| Formula | System | Theory | Remark | Result |
|---|---|---|---|---|
| CoCl₂ (10-14) | reaction Co(hfac)2* → Co vacancy + Co(hfac)2(g) at a top Co atom (originally bonded to 5 Cl), 1.49 nm² surface cell | r²SCAN+rVV10 | not checked against measurements; another spin state is close in energy; crowded by its periodic images | desorption energy of the etch product 1.63 eV |
| reaction MoH2(EtCp)2(g) + 4 CH3CH(CH3)OH(g) → Mo(s) + 4 CH3C(CH3)O(g) + 7 C2H4(g) | - | optB88-vdW//rev-vdW-DF2 | this method missed its lab check, putting depositions too far uphill | electronic reaction energy 5.03 eV; reaction free energy with each gas at 1 bar (200 °C) -0.70 eV; reaction free energy with each gas at 1 bar (300 °C) -1.78 eV; reaction free energy with each gas at 1 bar (400 °C) -2.85 eV |
| GaN (space group P63mc) doped with 1.2×10²¹ cm⁻³ Ge (2.78% of the Ga sublattice) | periodically doped with neutral impurities, r2SCAN cell parameters from before doping, excluding SOC | LAK on r²SCAN geometries | not checked against measurements | Fermi level above the conduction band edge 1.293 eV |
| PO adsorbed on the (110) facet of Al₃Ti with Al as the terminating layer | - | r²SCAN+rVV10//rev-vdW-DF2 | the same calculation in rev-vdW-DF2 missed its lab check | formation energy (against H2O(g), PH3(g) and H2(g)) -1.00 eV |
| a-InGaZnO₄ at a low density of 5.24 g/cm³ | O atom (neighbours In at 2.13 Å (which has 5 O), In at 2.16 Å (5 O), In at 2.17 Å (4 O), In at 2.23 Å (6 O); 3.47 Å from the defect) at an O vacancy (charge +1; the missing O was bonded to 1 In and 2 Zn; nearest metals Zn at 2.0 Å, In at 2.2 Å, Zn at 2.9 Å, Ga at 3.1 Å and Ga at 3.3 Å) | LAK on r²SCAN geometries | not checked against measurements; a learned potential made the glass; it may ionize in a larger cell; this form is never the stable one in HSE06 | isotropic ¹⁷O hyperfine coupling -88.0 MHz; principal ¹⁷O hyperfine value (smallest in size) -83.0 MHz; principal ¹⁷O hyperfine value (middle in size) -84.0 MHz; principal ¹⁷O hyperfine value (largest in size) -98.0 MHz |
| a-InGaO (In:Ga = 3:1) | In atom (with a share of the trapped electrons; neighbours O at 2.14, 2.17, 2.19 and 2.22 Å; nearest metal In at 2.71 Å; 3.7 Å from the defect) at an O vacancy holding one H (charge -1; as H on metal; the missing O was bonded to 2 In and 2 Ga; nearest metals Ga at 2.0 Å, In at 2.2 Å, In at 2.4 Å, Ga at 2.5 Å and Ga at 3.3 Å) | LAK on r²SCAN geometries | such values missed their lab check, which had only other elements; a learned potential made the glass; it may ionize in a larger cell; metals trap two of the electrons, and in HSE06 such forms are almost never as stable as charge +1; includes a lasting rearrangement of the glass; the sign means little, as η is near 1 | quadrupole coupling C_Q of ¹¹⁵In -234 MHz; field-gradient asymmetry η 0.96 |
| Al(acac)(CH₃) on the Ni(111) surface | acac: acetylacetonate | RPBE//rev-vdW-DF2 | the same calculation in rev-vdW-DF2 missed its lab check | formation energy (against Al(s), CH4(g), H2O(g) and H2(g)) 5.55 eV |
| reaction Ni(cyclo[C(CHCH3)CHCHCHCH])(EtCp)* → Ni(EtCp)* + cyclo[C(CHCH3)CHCHCHCH]* on Si-terminated NiSi2(111) | - | r²SCAN+rVV10//rev-vdW-DF2 | this method puts whole depositions too far uphill | reaction energy (each species adsorbed separately) -1.93 eV |